[r2SCAN meta-GGA] Pt5GaSb (P4/mmm): average QTAIM atomic volume of Pt = 18.1 Å^3, average QTAIM atomic volume of Ga = 10.3 Å^3, average QTAIM atomic volume of Sb = 16.8 Å^3
[r2SCAN meta-GGA] SrAg2Au3 (P6/mmm): E_f = -0.39 eV atom⁻¹
[r2SCAN meta-GGA] Ca3Ir4Al7 (C2/m): elastic stiffness C11 = 153 GPa, elastic stiffness C12 = 78.9 GPa, elastic stiffness C13 = 61.9 GPa, elastic stiffness C22 = 165 GPa, elastic stiffness C23 = 78.1 GPa, elastic stiffness C33 = 153 GPa
[r2SCAN meta-GGA] YRuGe (Pnma): unscreened plasma frequency = 2.94 eV, root-mean-square Fermi velocity = 2.76 ×10⁵ m/s, ρλ = 17.0 ×10⁻¹⁶ Ω m², smallest principal plasma frequency = 2.12 eV, highest plasma frequency ωp in any direction = 3.71 eV, product of bulk resistivity and mean free path (ρ0λ) along the optimal axis = 11.7 ×10⁻¹⁶ Ω m²
[r2SCAN meta-GGA] BaPd2In3 (Cmcm): Pd NQCC (absolute value) = 65.4 MHz, highest nuclear quadrupole resonance frequency of palladium = 18.8 MHz
[HSE06 hybrid DFT] Li3Mo(PO4)2 (C2/m): theoretical E_gap = 4.03 eV
[r2SCAN meta-GGA] ordered Hf0.5Zr0.5Ag3 (Pmm2): E_f = 0.00 eV atom⁻¹
[r2SCAN+U+rVV10] Fe2RuI8 (C2/m): ⟨q_Bader⟩(Fe) = 1.08 e, ⟨q_Bader⟩(Ru) = 0.44 e, ⟨q_Bader⟩(I) = -0.32 e
[r2SCAN meta-GGA] Sc2Mg3Al2 (Cmmm) (remark: elastically unstable): elastic stiffness C44 = -10.7 GPa, elastic stiffness C55 = 62.5 GPa, elastic stiffness C66 = 47.2 GPa
[r2SCAN+rVV10] Tl3Ce3ScS8 (R-3m): Sc–S nearest-neighbor distance = 2.64 Å, Ce–S nearest-neighbor distance = 2.80 Å, Tl–S nearest-neighbor distance = 3.19 Å
[r2SCAN+U shifted to the HSE06 gap] olivine LiNiPO4: threshold energy for direct absorption of 1 per micrometer = 5.66 eV, theoretical optical absorption onset relative to Eg = 0.14 eV, threshold energy for direct absorption of 10 per micrometer = 5.81 eV, 589 nm absorption coefficient due to k-conserving transitions = 0.00 per μm, limiting efficiency of a 0.5-micrometre-thick solar cell based on the direct absorption spectrum = 0.0 %
[r2SCAN meta-GGA] Sc2HfAl9 (P4/mmm): cell volume per atom = 16.9 Å3/atom